{"compound": "single Pt adatom on uncoated TiC(100)", "method": "r2SCAN+rVV10", "shortest distance to an C atom at the transition state of the lowest-barrier hop [Å]": 2.08, "height h at the TS of the most favorable hop, above the top atom of the clean surface [Å]": 1.72, "Bader charge at the saddle point of the lowest-barrier hop [e]": -0.24, "unsigned Hirshfeld spin moment of the adatom in the transition state for the easiest hop [μB]": 0.00}
{"compound": "single Cr adatom on uncoated TaC(100)", "method": "r2SCAN+rVV10", "distance to the closest C atom at the energetically most favorable site [Å]": 1.99, "vertical adatom height in the most favourable adsorption site, referenced to the clean surface's outermost atom [Å]": 1.93, "Bader charge at the lowest-energy site [e]": 0.36, "adatom local spin magnetic moment, magnitude, by Hirshfeld analysis at the energetically most favorable site [μB]": 4.20}